Computed values

Calculations on tetragonal CSe2 (carbon diselenide) in P4_2/mnm (at 0.5 GPa) with HSE12s yield a computed band gap of 2.71 eV. With DFT (LDA), we obtain for tetragonal Pb2In6Ba in P4/mmm a computed band gap of 0.00 eV. With optPBE-vdW, we obtain for monoclinic Cu4PtAl3 in P2/m a computed band gap of 0.00 eV. With AM05, we obtain for chalcopyrite cadmium tin arsenide a computed band gap of 0.00 eV. Experiment gives it a band gap of 0.27 eV (300 K, reflectance spectra). With DFT (r2SCAN), we obtain for CuAlF6 in P-3 (-2.4% biaxial strain in the (0001) plane) (remark: doubtful) a computed band gap of 1.79 eV. Calculations on orthorhombic ZnFe2Hf2 in Immm with LAK yield a computed band gap of 0.00 eV. With hybrid DFT (HSE06), we obtain for tetragonal AgHf2As4 in P-4m2 a computed band gap of 0.00 eV. Calculations on monoclinic C4H6P10 in P2_1/c with HSE06+D3(BJ) yield a computed band gap of 0.59 eV. With DFT (r2SCAN), we obtain for monoclinic In3AuCo2Ni4 in Pm (+0.75% biaxial strain in the (001) plane) a computed band gap of 0.00 eV. With M08-SO, we obtain for monoclinic Sc6S2Se2Te5 in C2/m a computed band gap of 3.41 eV. With hybrid DFT (HSE06), we obtain for cubic AgBC4N4 (silver tetracyanoborate) in P-43m (+0.8% biaxial strain in the (001) plane) a computed band gap of 6.04 eV. With PBEsol+DMFT, we obtain for rhombohedral TiZnBr6 in R-3 a computed band gap of 1.44 eV. With DFT (r2SCAN), we obtain for orthorhombic Au2Cs4AsSb in Amm2 a computed band gap of 1.22 eV. Calculations on monoclinic C13H11Br2N2Sb in Cm (-0.8% biaxial strain in the (001) plane) with DFT-PBEsol yield a computed band gap of 1.94 eV. Calculations on tetragonal Ti3Sr2BaO9 in P4/mmm (+1% biaxial strain in the (100) plane) with hybrid DFT (HSE06) yield a computed band gap of 3.13 eV. Calculations on Zr2InN in P63/mmc with WC yield a computed band gap of 0.00 eV. With HISS, we obtain for Ba2GaFe3O8 in P3 (remark: not the ground state) a computed band gap of 4.04 eV. With hybrid DFT (HSE06), we obtain for tetragonal ZnTiLa2As2O2 in P-4m2 (-0.75% uniaxial strain along [100]) a computed band gap of 0.00 eV. Calculations on α′-gallium(III) sulfide in Cc (+3.38% shear strain between [001] and [010]) with hybrid DFT (HSE06) yield a computed band gap of 2.97 eV. Experimentally, unstrained Ga2S3 (Cc) has a band gap of 2.8 eV. Calculations on cubic VSrF6 in Fm-3m with MS-B86bl yield a computed band gap of 0.00 eV. Calculations on LiScTe2 in Pmma with DFT (LDA) yield a computed band gap of 0.00 eV. Calculations on Rb5CuBiP in R3m with hybrid DFT (HSE06) yield a computed band gap of 0.93 eV. Calculations on tetragonal HfGeO4 (hafnium germanate) in I-4m2 with OFR2 yield a computed band gap of 3.11 eV. With TASK, we obtain for NaMg2InSe4 in C2 a computed band gap of 3.24 eV. Calculations on tetragonal PdPt4MgSb in P4/mmm (+0.75% biaxial strain in the (001) plane) with hybrid DFT (HSE06) yield a computed band gap of 0.00 eV. Calculations on CdAlPS in R3m with DFT (r2SCAN) yield a computed band gap of 2.35 eV. With DFT (r2SCAN), we obtain for tetragonal MoPbBa2O6 in I4/m a computed band gap of 1.56 eV. Calculations on Si2H4O2SSe in Pc (at 3 GPa) with DD-RSH-CAM yield a computed band gap of 5.42 eV. With DFT-PBEsol, we obtain for tetragonal GaFe4 in I4/m a computed band gap of 0.00 eV. With hybrid DFT (HSE06), we obtain for hexagonal LaKO2 in P6_3/mmc (on the lattice of KYO2) a computed band gap of 4.79 eV. With rVV10, we obtain for monoclinic Sc3Y3AsS5 in Cm a computed band gap of 0.00 eV. With rev-vdW-DF2, we obtain for Ag2SnCl6 in R-3 a computed band gap of 1.55 eV.